{"formula": "In2IrLa8", "sg": "C2/m", "xc": "r2SCAN meta-GGA", "density of states at the Fermi level with spin-orbit coupling [per eV per atom]": 0.92}
{"formula": "InNi2Te3", "sg": "P-3m1", "xc": "r2SCAN+rVV10", "density of states at the Fermi level with spin-orbit coupling [per eV per atom]": 0.42}
{"formula": "PtRu", "sg": "Pmmn", "xc": "r2SCAN meta-GGA", "density of states at the Fermi level with spin-orbit coupling [per eV per atom]": 0.94, "cohesive energy Ec including the spin-orbit interaction [eV atom⁻¹]": 5.62}
{"formula": "LaSnTl2", "sg": "P4/mmm", "xc": "r2SCAN meta-GGA", "density of states at the Fermi level with spin-orbit coupling [per eV per atom]": 0.70}
{"formula": "CePt2Zn", "sg": "P63/mmc", "xc": "r2SCAN meta-GGA", "density of states at the Fermi level with spin-orbit coupling [per eV per atom]": 1.22}
{"formula": "BiGaZr6", "sg": "Pm-3", "xc": "r2SCAN meta-GGA", "density of states at the Fermi level with spin-orbit coupling [per eV per atom]": 0.87}
{"formula": "In5SnZr6", "sg": "Immm", "xc": "r2SCAN meta-GGA", "density of states at the Fermi level with spin-orbit coupling [per eV per atom]": 0.51}
{"formula": "Si2Sn5Sr4", "sg": "P2/m", "xc": "r2SCAN meta-GGA", "density of states at the Fermi level with spin-orbit coupling [per eV per atom]": 0.43}